Q: What does DFT-r2SCAN give for a neutral interstitial Cu atom (Cu_i) in cubic magnesium germanide (24-atom cell)?
A: The maximum host-atom displacement Δr_max is 0.017 Å.

Task: estimate the SevenNet-0 (machine-learned potential) result for a neutral vacant Al site (Va_Al) (site 1 of 6) in Al6P3As2Sb (Cm, #8) (36-atom cell, from the pure elements).
Answer: formation energy 2.47 eV

Q: What does BEEF-vdW give for ZrPt3Se5Te3 (P3m1)?
A: The DOS near EF (about ±0.4 eV) is 0.353 states/eV per atom.

Task: estimate the DFT (LDA) result for a neutral Pb-on-S antisite defect (Pb_S) in Pb7S2Se2Te3 (C2/m, #12) (42-atom cell).
Answer: computed highest occupied to lowest unoccupied eigenvalue gap 0.000 eV